Simulation summary

| Formula | Symmetry | Functional | Compression modulus [GPa] |
|---|---|---|---|
| triclinic Ca8Mn15BeP16 | P1 | r²SCAN | 65 |
| NbMo6Se8 | P1 | GGA-PBEsol | 67 |